First-principles data

* α-quartz SiO2(10-10) with 7.6 vicinal silanols per nm², reaction O-H* + AlMe3 → O-AlMe2* + CH4 (first ligand exchange), 1.31 nm² cell: r2SCAN+rVV10 length of the new Al-O bond in the product 1.80 Å
* complex formation equilibrium [Ce(H₂O)₈]³⁺ + C₄H₅NO₄²⁻ ⇄ [Ce(C₄H₅NO₄)(H₂O)₆]⁺ + 2 H₂O in aqueous medium, ligand, in any protonation state: L-aspartate: ωB97M-V/SMD//B3LYP-D4 with no outer waters (remark: this method missed its lab check; the method's mean absolute error on like measurements is 9.3 log units) log10 of the binding constant at 25 °C 17.1, standard Gibbs energy of reaction at 25 °C -97.6 kJ/mol
* O vacancy with added OH near the interface of nitrided SiO2 on the polar faces of 4H-SiC, nitrided SiO₂/4H-SiC(0001) Si-face interface 1, 0.9 Å into the amorphous SiO₂: HISS (remark: one site in one model; a lower structure may be missing; the same calculation in HSE06 missed its lab check) transition level above valence band of 4H-SiC (+1/-1) 3.53 eV
* reaction SiH2I2* → SiH2I* + I* on Si-terminated CoSi2(111) precovered with 2.7 Me-amd per nm², 1.49 nm² cell, Me-amd: N,N'-dimethylacetamidinate: optB88-vdW//rev-vdW-DF2 (remark: the same calculation in rev-vdW-DF2 missed its lab check on clean surfaces' barriers; the layer rearranges into a lower form than its reference; an adsorbed state may be short-lived; the layer has a lower arrangement that the search missed; the barrier may be too low, as DFT didn't follow the whole path) reverse activation barrier from the separately adsorbed products 1.93 eV
* hydroxylated anatase TiO2(001), with 4.7 terminal OH per nm², surface Ti atom (bonded to 4 O, and to 2 N of the adsorbate; 1.4 Å below the adsorbate-free surface's top heavy atom) beside the adsorbed product of the step OH* + N2H4 → NHNH2* + H2O, coverage 0.78 per nm²: HSE06 ΔSCF on r2SCAN+rVV10 geometries (remark: the real surface's full reconstruction is left out; the product may have lower forms; less sure for a transition metal in a compound) core-level Ti 2p3/2 binding-energy shift (relative to the substrate's own line) -0.94 eV
* a-In-Ga-O (cation ratio In:Ga = 1:2), O atom (bonded to 1 In and 2 Ga; 3.85 Å from the defect) at an O vacancy (charge +2; the missing O was bonded to 2 In and 1 Ga; nearest metals In at 2.1 Å, Ga at 2.2 Å, In at 2.5 Å, In at 2.9 Å and In at 3.1 Å): HSE06 on r2SCAN geometries (remark: such values missed their lab check; a learned potential made the glass; includes a lasting rearrangement of the glass) quadrupole coupling C_Q of ¹⁷O 4.22 MHz
* cation-codoped polar orthorhombic Hf₀.₅Zr₀.₅O₂ containing Sr (6.25% of cation sites) and Nb (12.5% of cation sites), zero stress, single Hf₁₃Zr₁₃Nb₄Sr₂O₆₄ SQS, single domain, axis 1 ∥ long axis, axis 3 ∥ P (fluorite reference): HSE06 (remark: not checked against measurements) elastic constant C11 257 GPa, elastic constant C22 364 GPa, elastic constant C33 376 GPa, elastic constant C23 121 GPa, elastic constant C13 72 GPa, elastic constant C12 96 GPa
* C (carbon) [#227], substitutional Hg atom, charge -1, spin 1/2, about C3v symmetry, nucleus: C with 4 C at 1.49 to 1.57 Å, 1.49 Å from the atom with the most spin, mean of 3 alike: r2SCAN on HSE06 geometries net spin on the atom (in its Voronoi cell) -0.005 electrons
* Cu in fcc Ir (at the Σ5 (001) twist GB), occupying Ir lattice sites, 1.35 solutes per nm²: r2SCAN + Landauer transport (remark: this method missed its lab check on pure metals' clean boundaries; may not be converged) specific resistance added to the clean boundary's 0.062 fΩ m², specific resistance 0.666 fΩ m², mean electron reflection probability 57.4 %, Landauer conductance per area 0.8626 ×10¹⁵ S/m²
* a-In-Zn-O (cation ratio In:Zn = 1:1), In atom (bonded to 6 O at 2.14 to 2.53 Å), non-defective cell, melt-quench realization 7: HSE06 on r2SCAN geometries (remark: such values missed their lab check, which had only other elements; a learned potential made the glass) quadrupole coupling C_Q of ¹¹⁵In 242 MHz
* SiH₃SiH₂ on the (321) surface of molybdenum precovered with 5.4 iodine atoms per nm², slab area 1.11 × 10⁻¹⁴ cm² per cell: rev-vdW-DF2 (remark: an adsorbate has partly split; an adsorbed state may be short-lived) net Bader charge on the adsorbate -0.75 e, work function change on adsorption 0.01 eV, highest harmonic wavenumber of the adsorbate 2122 cm-1
* surface reaction Ir(CH₂CHCH₂)* → Ir(CH₂CHCH)* + H* over IrSi(011), Si-terminated, axes b < a < c, with a preadsorbed Si density of 15.3 per nm², slab area 1.57 × 10⁻¹⁴ cm² per cell: harmonic transition-state theory on RPBE//rev-vdW-DF2 (remark: the surface itself rearranges; the layer is metastable) log10 of the backward rate constant in s⁻¹ (300 °C, per site at unit coverages) -5.2
* orthorhombic Pca2_1 HfO₂ with La and Y on 3.12% and 3.12% of the cation sites and compensating V_O on 1.56% of the O sites, zero stress, single Hf₃₀LaYO₆₃ SQS, single domain, axis 1 ∥ long axis, axis 3 ∥ P (fluorite reference): PBEsol (remark: not checked against measurements) piezoelectric constant d33 -2.4 pm/V, piezoelectric constant d31 -2.1 pm/V, piezoelectric constant d32 -2.5 pm/V, piezoelectric constant d15 -2.5 pm/V, piezoelectric constant d24 7.1 pm/V, piezoelectric constant d33,f of a clamped film (along c) -3.87 pm/V
* rutile-structured SnO₂(110) after surface fluorination to 9.3 F/nm², reaction Sn* + 4 F* + 2 Htfac(g) → Sn vacancy + SnF2(tfac)2(g) + 2 HF(g) (tfac = trifluoroacetylacetonate) at a top Sn atom (originally bonded to 5 O and 1 F), periodic surface cell, 1.29 nm² in area: HSE06-D3(BJ)//r2SCAN+rVV10 (remark: r2SCAN+rVV10 missed its lab check on which materials etch; sensitive to the slab's thickness) overall reaction energy per atom removed 4.95 eV
* monoclinic hafnium dioxide, N–N defect pair (N_O–N_O), O sites with 3 Hf ligands, mean bond length 2.08 Å, and 3 Hf ligands, mean bond length 2.08 Å, net spin moment 1 μB when the charge is +3 and 2 μB when it is +2, metastable geometry at charge +3: HSE06 + one-dimensional multiphonon theory (remark: it has rearranged away from the named sites; the spin is unsure; the host also self-traps holes; the repulsion is overstated; such values missed their lab check badly, and real capture can be far faster) direct multiphonon capture cross-section at 300 K (hole capture at charge +2) 1.4e-20 cm², direct multiphonon capture cross-section at 150 K (hole capture at charge +2) 2.4e-22 cm², direct multiphonon capture cross-section at 450 K (hole capture at charge +2) 1.1e-19 cm², direct multiphonon capture coefficient at 300 K (hole capture at charge +2) 9.4e-14 cm³/s, activation energy of the capture cross-section near 300 K (hole capture at charge +2) 0.14 eV
* non-crystalline InGaZnO₄ with 6.9 surface OH per nm², reaction O-Hf(C5H5)(NMe2)2* + H2O → O-Hf(C5H5)(NMe2)(OH)* + HNMe2 (co-reactant's ligand exchange; following O-H* + HfCp(NMe2)3 → O-Hf(C5H5)(NMe2)2* + HNMe2; the grafted Hf is bonded to two O of the surface), slab model with a 1.16 nm² lateral cell: transition-state theory on HSE06-D3(BJ)//r2SCAN+rVV10 (remark: r2SCAN+rVV10 missed its lab check on barriers; a higher saddle may lie on the way; a lower path may exist; one patch of a glass that a learned potential made; the products lie above the transition state; the saddle may be that of another motion) log10 of the rate constant of crossing the barrier in s⁻¹ (from the adsorbed state, 400 °C) 8.6
* Ni(tmeda)Cl₂* + Al(C₂H₅)₂* → Ni(tmeda)Cl* + Al(C₂H₅)₂Cl* on NiAl(100) (Al-terminated), tmeda: tetramethylethylenediamine: r2SCAN+rVV10//rev-vdW-DF2 (remark: the same calculation in rev-vdW-DF2 missed its lab check; further bonds break past the saddle) activation barrier from the separately adsorbed reactants 0.40 eV
* H₁₂Si₁₀₈ model of a-Si:H with 10% H, reaction Si-H + CH3OH → Si-OCH3 + H2 of one molecule with one Si-H bond, representative site, Si–H bond 1.49 Å, attacked Si bound to 1 H and 3 Si, leaving H bound to 1 Si: transition-state theory on r2SCAN+rVV10 (remark: not checked against measurements; a learned potential made the glass; may be several orders of magnitude too high; no tunnelling or back reaction) log10 of the rate constant in s⁻¹ (once the molecule is beside the bond, 25 °C) -24.1
* β-gallia, Si–Ca defect pair (Si_Ga–Ca_Ga), charge 0, at a 6-fold site of Ga and a 4-fold site of Ga, C1 symmetry, local vibrational mode: the 2nd highest of 4: HSE06 at r2SCAN's lattice (remark: its lab check passed, but had no case like this) harmonic wavenumber 906 cm-1
* added Ru atom in a-Y₂O₃, averaged over the lowest-energy site in each cell: PBEsol on r2SCAN geometries (remark: not checked against measurements; a learned potential made the glass; charge or spin leaves the guest in some cells) transition level above valence band (0/-1) 3.42 eV
* interstitial H in amorphous In-Ti oxide (In:Ti = 5:1), mean over samples: HISS + transition-state theory with r2SCAN prefactors (remark: a learned potential made the glass; the activation energy is too high, to judge by measurements on In-Ga-Zn oxides) log10 of the defect's diffusivity in cm²/s (charge +1, at 100 °C) -19.6, log10 of the defect's diffusivity in cm²/s (charge +1, at 200 °C) -15.6, log10 of the defect's diffusivity in cm²/s (charge +1, at 300 °C) -13.0, log10 of the defect's diffusivity in cm²/s (charge +1, at 400 °C) -11.2
* Ge (germanium), substitutional Cu atom, at the measured lattice, charge 0, spin 1/2, about Cs symmetry, nucleus: Ge with 4 Ge at 2.45 to 2.46 Å, 3.99 Å from the atom with the most spin, mean of 2 alike: PBEsol on HSE06 geometries (remark: probably depends on the cell's size; sensitive to the k-mesh) net spin on the atom (in its Voronoi cell) 0.032 electrons
* a-Ga-Zn-O (cation ratio Ga:Zn = 2:1), Ga atom (with a share of the trapped electrons; neighbours O at 1.85, 1.94 and 1.99 Å; nearest metal Ga at 2.38 Å; 2.45 Å from the defect) at interstitial H (charge -1; as a hydroxyl; nearest metals Ga at 2.4 Å, Zn at 2.5 Å, Ga at 2.7 Å, Zn at 2.8 Å and Ga at 2.9 Å): r2SCAN (remark: a learned potential made the glass; metals trap two of the electrons; includes a lasting rearrangement of the glass) gain of s electrons in the atom's sphere (relative to the same atom without the defect) 0.14
* bare W(110), reaction W(CO)5* → W(CO)4* + CO* (further dissociation; following W(CO)6 → W(CO)5* + CO*; the grafted W is bonded to four W of the surface), 1.13 nm² cell: transition-state theory on RPBE//r2SCAN+rVV10 (remark: not checked against measurements; this method's largest rise lies between other states) log10 of the rate constant of crossing the barrier in s⁻¹ (from the start of the path, 100 °C) 11.4, log10 of the rate constant of crossing the barrier in s⁻¹ (from the start of the path, 200 °C) 11.8, log10 of the rate constant of crossing the barrier in s⁻¹ (from the start of the path, 300 °C) 12.0, log10 of the rate constant of crossing the barrier in s⁻¹ (from the start of the path, 400 °C) 12.1
* gaseous GeMe(OMe)2, name: dimethoxo(methyl)germanium: binary-encounter-Bethe (BEB) theory on G0W0 levels//ωB97X-D3(BJ) (remark: not checked against measurements) electron energy at the peak of the ionization cross section 76 eV
* TaN (tantalum mononitride) [#225], free-standing (100) slab, 1.76 nm thick,, 8-atomic-layer film with current flowing along [011] at 300 K: PBEsol + non-self-consistent spin-orbit coupling on rescaled r2SCAN geometries (remark: not checked against measurements) ballistic conductance per width (Fermi level shifted by -0.2 eV) 26.9 G₀/nm, ballistic conductance per width (Fermi level shifted by -0.1 eV) 26.6 G₀/nm, ballistic conductance per width (Fermi level shifted by +0.1 eV) 27.1 G₀/nm, ballistic conductance per width (Fermi level shifted by +0.2 eV) 27.0 G₀/nm
* dissociation of adsorbed Al(CH₃)₂Cl into adsorbed Al(CH₃)Cl and CH₃ on the Al/Ir-terminated IrAl(110) surface bearing 9.8 F atoms per nm², slab area 1.02 × 10⁻¹⁴ cm² per cell: rev-vdW-DF2 (remark: this method missed its lab check on clean surfaces' barriers; the layer has a lower arrangement that the search missed; the barrier may be too high, as the path starts above the reactants' lowest state; the saddle has no imaginary mode on a rigid slab; the surface itself rearranges; the layer rearranges into a higher form than its reference, and a lower one may exist; the search may have missed a lower arrangement of the layer; may include a further rebuilding of the surface; an earlier saddle may be higher; the clean surface's value is doubtful; further bonds break past the saddle) energy of the transition state less that on the clean surface, both relative to the gas -0.28 eV
* ZnO(0001) (wurtzite, hydroxylated, 5.6 bridging OH/nm²), F atom (in ClF2; bonded to Cl; accepting an H bond from O) of reacted ClF3 (split into ClF2 (on O and Zn) and F (on Zn)), 0.92 nm⁻² coverage: r2SCAN on r2SCAN+rVV10 geometries (remark: the slab has an unscreened polarization field; other products may be lower; less sure, as electrons probably drifted into a level that the hole pulls down) Bader charge of F (with the core hole, counting its charge) 0.04 e, adsorbate's gain of Bader electrons with the core hole (which overstates the charge transfer) 0.42
* Mo₂C (molybdenum hemicarbide) [#60], Cd solute, chemical potentials bounded by the elemental phases or spontaneous vacancy formation, competing compounds not considered: RPBE on r2SCAN geometries (remark: the same calculation in r2SCAN missed its lab check) equilibrium activation energy of diffusion by Mo vacancies, from its most stable site (Mo-rich) 4.96 eV, equilibrium activation energy of diffusion by Mo vacancies, from its most stable site (C-rich) 4.69 eV
* O-covered Ag(100) at a coverage of 18.1 O atoms/nm², starting from the clean surface, periodic surface cell, 1.33 nm² in area: r2SCAN+rVV10 (remark: a rebuilt layer, which a real surface needn't reach; from a provisional projection; the slab may be too thin) mean ICOHP of the intact back bonds to Ag before the modification (lifted surface Ag bonded to 2 O of the added atoms) -0.69 eV, mean ICOHP of the intact back bonds to Ag after the modification (lifted surface Ag bonded to 2 O of the added atoms) -0.28 eV
* reaction Al(N(CH3)2)(hfac)* → Al(N(CH3)2)* + hfac* on Al/Cu-terminated θ-CuAl2(101), hfac: hexafluoroacetylacetonate: rev-vdW-DF2 (remark: the surface itself rearranges; a much lower path may exist; DFT didn't follow the whole path) Al-O distance in the transition state (breaking bond) 2.43 Å, magnitude of the transition state's imaginary frequency (rigid slab) 101 cm-1, net Bader charge on the adsorbate in the transition state -1.99 e, zero-point correction to the forward barrier -0.08 eV
* CCCHCHCO(ads) → CHCHCC(ads) + CO(ads) on Rh(100): rev-vdW-DF2 (remark: this method missed its lab check) activation barrier from the adsorbed reactant 0.58 eV